Computed values

- clean Ir(111) surface, C atom (bonded to O and 2 C) of intact adsorbed acetone, coverage 0.98 per nm²: RPBE ΔSCF on r2SCAN+rVV10 geometries core-level C 1s binding energy (from the Fermi level, calibrated to one measured line) 285.79 eV
- NH3-promoted aqueous-phase hydrolysis of the Ga-P linkage in the Ga(OH)2(H2O)-PH2 cluster representing GaP, 3 further explicit waters, etchant at 1 mol/L, hydrolysis: LC-ωPBE-D3(BJ)/SMD//B3LYP-D4 (remark: this method missed its lab check; in ωB97M-V/SMD it lies below a neighboring minimum, so is no barrier from that side; includes the metal's uptake of water; the metal may hold too few waters) Gibbs energy of the second transition state relative to the separated reactants (Ga-P breaks and H transfer, 25 °C) 0.2 kJ/mol
- AlBrCl2 adsorbed on Al-terminated Al3Ti(110): optB88-vdW//rev-vdW-DF2 (remark: the same calculation in rev-vdW-DF2 missed its lab check on binding energies) harmonic free energy of adsorption at 10 Pa (200 °C) -0.78 eV, harmonic free energy of adsorption at 10 Pa (300 °C) -0.52 eV, harmonic free energy of adsorption at 10 Pa (400 °C) -0.26 eV
- the gas-phase reaction SiCl(CH3)3 + SiH3OH → Si(CH3)3(OSiH3) + HCl, second reactant: a molecular model of a lone silanol, in its smallest model; surface modeled: silica: PBE0-D3(BJ)//ωB97X-D3(BJ) (remark: not checked against measurements) reaction enthalpy at 298 K -7.2 kJ/mol
- monoclinic indium gallium zinc oxide (P2/m), Ga on the Zn site adjacent to N substituting for O, Ga and Zn ordered in rows, charge +1, spin 1/2, on the O site with 2 Ga and 2 Zn at a mean 2.03 Å, about Cs symmetry, nucleus: O with 2 Ga at 1.91 Å and 1 Zn at 2.02 Å, 2.88 Å from the atom with the most spin: DD-PBE0 on HSE06 geometries isotropic ¹⁷O hyperfine coupling a -9.93 MHz, axial ¹⁷O hyperfine coupling b (A∥ = a + 2b) -3.70 MHz, quadrupole coupling eQVzz/h of ¹⁷O 4.24 MHz, net spin on the atom (in its Voronoi cell) 0.019 electrons
- dissociative electron ionisation of an isolated SbH molecule into Sb⁺, neutral H and 2 outgoing electrons: PBE0-D3(BJ)//ωB97X-D3(BJ) (remark: not checked against measurements; an atom's spin-orbit lowering may be too small) thermochemical threshold energy at 0 K 11.20 eV
- AlN constrained to the flat-layered hexagonal structure with Y (16.7% of total cations) progressively filling consecutive cation layers stacked along [0001], stress-free, Al40Y8N48 cell: DFT (r2SCAN) (remark: not checked against measurements) energy relative to the wurtzite phase 246.9 meV per formula unit
- fluorinated m-ZrO2(-111) with 18.0 F/nm², reaction Zr* + 4 F* + 3 SiCl4(g) → Zr vacancy + ZrFCl3(g) + 3 SiFCl3(g) at a top Zr atom (originally bonded to already come out onto the surface, 6.4 Å from its site, and has 6 F), in a rebuilt form of the surface, 1.33 nm² cell: r2SCAN+rVV10 (remark: this method missed its lab check on which materials etch; the surface has many rebuilt forms, and lower ones may exist; the surface is metastable, as it has a lower form) overall reaction energy per atom removed 1.49 eV
- tetragonal calcium copper silicide CaCu2Si2 (I4/mmm): DFT (r2SCAN) (remark: not checked against measurements) electron-phonon coupling constant λ 0.270, transport electron-phonon coupling constant λ_tr (along a) 0.277, transport electron-phonon coupling constant λ_tr (along c) 0.282, logarithmic average phonon energy ω_log 22.6 meV
- Pca2₁ Hf0.5Zr0.5O2 with 6.25% La on cation sites, compensated by vacancies on 1.56% of O sites, (001) film at +1% biaxial strain, one quasi-random Hf15Zr15La2O63 cell: r2SCAN+rVV10 volume per cation site 34.64 Å³, mean polar displacement of the anions from their fluorite sites 0.267 Å, mean in-plane stress (positive if tensile) 4.1 GPa
- CaTiO3 in the perovskite structure with 1 Y and 1 Al substituting for Ca and Ti, respectively, per 8 f.u., one quasi-random cell, stress-free, space group P1, pseudocubic axes a ≤ b ≤ c: DFT (LDA) (remark: the same calculation in PBEsol on the r2SCAN+rVV10 structure missed its lab check) optical permittivity along a 5.91, optical permittivity along b 5.98, optical permittivity along c 5.87
- germanium (space group Fd-3m) substitutionally doped with thallium to 6.8×10²⁰ atoms/cm³ (1.56 atomic percent), periodic array of neutral dopants, at the undoped r2SCAN lattice, conduction band edge taken at L: DFT (r2SCAN) (remark: the same calculation in HSE06 missed its lab check) change from spin-orbit coupling in the optical effective mass (undoped host with as many holes in rigid bands) 14 %
- tetragonal pentamolybdenum trisilicide (I4/mcm), (111) top surface, current along [10-1], single crystal with fully diffuse surfaces: r2SCAN + a Boltzmann size-effect model (remark: not checked against measurements; its bulk resistivity comes from a calculation that missed its lab check) square-wire resistivity at 295 K (5 nm wide) 76.3 μΩ cm, square-wire resistivity at 295 K (10 nm wide) 58.0 μΩ cm, square-wire resistivity at 295 K (20 nm wide) 49.2 μΩ cm
- lone Cu adatom on the Ga-alloyed W(110) surface, with Ga in 25% of top-layer sites: r2SCAN+rVV10 (remark: the added element's arrangement is assumed) energy change on exchange with a surface atom 0.076 eV
- β-Si3N4(0001) with 6.0 NH2 and 6.0 NH per nm², etch step (*N)2(*NH)Si(NH2) + HF(g) → (*N)2(*NH)SiF + NH3(g) (HF replacing NH2), 1.50 nm² cell: rev-vdW-DF2//r2SCAN+rVV10 (remark: r2SCAN+rVV10 missed its lab check on barriers) activation barrier (from the adsorbed state) 1.05 eV, transition-state energy (relative to the separated reactants) 0.32 eV, reverse barrier (from the adsorbed products) 1.54 eV
- aqueous Y(OH)F(H2O)-OY(OH)2(H2O) + H3PO4 reaction (Y–O cleavage, Y2O3 cluster model), 3 further explicit waters, etchant at 1 mol/L, a path on which the metal first binds the new group: PBE0-D3(BJ)/SMD//B3LYP-D4 (remark: this method missed its lab check; includes the metal's uptake of water; the metal may hold too few waters; forms with a further bridge, which can be much lower, were left out) Gibbs energy of the reactant complex relative to the separated reactants (25 °C) -118.2 kJ/mol, Gibbs energy of the first transition state relative to the separated reactants (Y-O forms, 25 °C) -107.2 kJ/mol, Gibbs energy of the first intermediate relative to the separated reactants (with the bond whole and a new group other than water on the metal, 25 °C) -141.7 kJ/mol, Gibbs energy of the second transition state relative to the separated reactants (Y-O forms, 25 °C) -134.7 kJ/mol, Gibbs energy of the second intermediate relative to the separated reactants (with the bond whole and a new group other than water on the metal, 25 °C) -152.0 kJ/mol, Gibbs energy of the third intermediate relative to the separated reactants (with the bond whole and a new group other than water on the metal, 25 °C) -127.1 kJ/mol